Simulation summary

Crystal & Space group & Functional & Result \\
\hline
Hf3Pd2CuZn3 & #189 & r2SCAN meta-GGA & principal component of the electric field gradient at the zinc site -2.78 ×10²¹ V/m²; EFG asymmetry parameter η at the Zn site 0.45; Zn quadrupolar coupling magnitude 8.21 MHz; highest NQR transition frequency for Zn 2.37 MHz \\
Ti2TaCo3 & P4/mmm & r2SCAN meta-GGA & principal component of the electric field gradient at the titanium site -0.40 ×10²¹ V/m²; EFG asymmetry parameter η at the Ti site 0.00; Ti quadrupolar coupling magnitude 2.41 MHz; highest NQR transition frequency for Ti 0.516 MHz; principal component of the electric field gradient at the tantalum site 4.33 ×10²¹ V/m²; EFG asymmetry parameter η at the Ta site 0.00 \\
BaSrTcO4 & I4mm & r2SCAN meta-GGA & principal component of the electric field gradient at the barium site -3.56 ×10²¹ V/m²; EFG asymmetry parameter η at the Ba site 0.01; Ba quadrupolar coupling magnitude 20.3 MHz; highest NQR transition frequency for Ba 10.2 MHz; principal component of the electric field gradient at the strontium site -2.30 ×10²¹ V/m²; EFG asymmetry parameter η at the Sr site 0.01 \\
Ca8Bi5Sb & #82 & r2SCAN+rVV10 & principal component of the electric field gradient at the antimony site 5.00 ×10²¹ V/m²; EFG asymmetry parameter η at the Sb site 0.00; Sb quadrupolar coupling magnitude 65.7 MHz; highest NQR transition frequency for Sb 19.7 MHz \\
Ag3Co2Cl8 & C2/m & r2SCAN+U & principal component of the electric field gradient at the cobalt site 0.37 ×10²¹ V/m²; EFG asymmetry parameter η at the Co site 0.50; Co quadrupolar coupling magnitude 3.79 MHz; highest NQR transition frequency for Co 0.791 MHz \\
yttrium oxyfluoride & #62 & r2SCAN meta-GGA & principal component of the electric field gradient at the fluorine site -3.07 ×10²¹ V/m²; EFG asymmetry parameter η at the F site 0.29 \\
Ca2Ir2GaSn3 & #8 & r2SCAN meta-GGA & principal component of the electric field gradient at the gallium site 9.49 ×10²¹ V/m²; EFG asymmetry parameter η at the Ga site 0.12; Ga quadrupolar coupling magnitude 39.2 MHz; highest NQR transition frequency for Ga 19.7 MHz \\
CeRuIn2 & #63 & r2SCAN meta-GGA & principal component of the electric field gradient at the ruthenium site 20.0 ×10²¹ V/m²; EFG asymmetry parameter η at the Ru site 0.14; Ru quadrupolar coupling magnitude 223 MHz; highest NQR transition frequency for Ru 66.6 MHz; principal component of the electric field gradient at the indium site 4.62 ×10²¹ V/m²; EFG asymmetry parameter η at the In site 0.37 \\
K2NbBr4F2 & C2/m & r2SCAN+rVV10 & principal component of the electric field gradient at the potassium site -0.27 ×10²¹ V/m²; EFG asymmetry parameter η at the K site 0.39; K quadrupolar coupling magnitude 0.399 MHz; highest NQR transition frequency for K 0.205 MHz; principal component of the electric field gradient at the niobium site -6.50 ×10²¹ V/m²; EFG asymmetry parameter η at the Nb site 0.06 \\
La8Al2Sn & #71 & r2SCAN meta-GGA & principal component of the electric field gradient at the aluminum site 1.33 ×10²¹ V/m²; EFG asymmetry parameter η at the Al site 0.37; Al quadrupolar coupling magnitude 4.70 MHz; highest NQR transition frequency for Al 1.37 MHz; principal component of the electric field gradient at the tin site -8.14 ×10²¹ V/m²; EFG asymmetry parameter η at the Sn site 0.19 \\
SmCrTeO6 & #163 & r2SCAN+U & principal component of the electric field gradient at the oxygen site 9.65 ×10²¹ V/m²; EFG asymmetry parameter η at the O site 0.65; O quadrupolar coupling magnitude 5.98 MHz; highest NQR transition frequency for O 1.68 MHz \\
Ba2ZnCoO2Te2 & #156 & r2SCAN+rVV10 & principal component of the electric field gradient at the zinc site -7.57 ×10²¹ V/m²; EFG asymmetry parameter η at the Zn site 0.00; Zn quadrupolar coupling magnitude 22.3 MHz; highest NQR transition frequency for Zn 6.70 MHz; principal component of the electric field gradient at the cobalt site 3.75 ×10²¹ V/m²; EFG asymmetry parameter η at the Co site 0.23 \\
Y2CSb & #166 & r2SCAN meta-GGA & principal component of the electric field gradient at the yttrium site 1.02 ×10²¹ V/m²; EFG asymmetry parameter η at the Y site 0.00; principal component of the electric field gradient at the carbon site 0.23 ×10²¹ V/m²; EFG asymmetry parameter η at the C site 0.00; principal component of the electric field gradient at the antimony site -33.0 ×10²¹ V/m²; EFG asymmetry parameter η at the Sb site 0.00 \\
LaMg2Zn3 & #191 & r2SCAN meta-GGA & principal component of the electric field gradient at the lanthanum site -1.74 ×10²¹ V/m²; EFG asymmetry parameter η at the La site 0.00; La quadrupolar coupling magnitude 8.66 MHz; highest NQR transition frequency for La 1.86 MHz; principal component of the electric field gradient at the magnesium site -0.81 ×10²¹ V/m²; EFG asymmetry parameter η at the Mg site 0.00 \\
V14Cr & #136 & r2SCAN meta-GGA & principal component of the electric field gradient at the chromium site 2.47 ×10²¹ V/m²; EFG asymmetry parameter η at the Cr site 0.14; Cr quadrupolar coupling magnitude 8.95 MHz; highest NQR transition frequency for Cr 4.49 MHz \\
RhPd2Ga3 & #123 & r2SCAN meta-GGA & principal component of the electric field gradient at the rhodium site 1.65 ×10²¹ V/m²; EFG asymmetry parameter η at the Rh site 0.00; principal component of the electric field gradient at the palladium site 2.44 ×10²¹ V/m²; EFG asymmetry parameter η at the Pd site 0.00; Pd quadrupolar coupling magnitude 38.9 MHz; highest NQR transition frequency for Pd 11.7 MHz \\